Simulation summary

low-density amorphous structure of InGaZnO4 at 4.75 grams per cubic centimetre, In atom (bonded to 4 O at 2.04 to 2.14 Å), quenched structure 4, no defects
functional: DFT (r2SCAN)
remark: such values missed their lab check, which had only other elements; a learned potential made the glass
indium-115 quadrupolar coupling C_Q: 194 MHz
EFG tensor asymmetry: 0.38